DFT results

We ran r²SCAN+rVV10 on a surface Si atom (bonded to 4 Ni and Si, and to P of the adsorbate; 0.1 Å above the adsorbate-free surface's top heavy atom; one of 2 alike) beside intact adsorbed PCl3 on clean (010)-oriented NiSi surface (Pnma convention, b shorter than a and c) (surface coverage 0.89 nm⁻²) (remark: the thin slab distorts; the surface is metastable, as it has a lower form; at best metastable, as a reacted form is lower) and found that its d_min(Si–Ni) is 2.28 Å, its Si-Ni bond length (max) is 2.42 Å, its bonded Si–Si distance is 2.49 Å and its d(Si–P_ads) is 2.39 Å.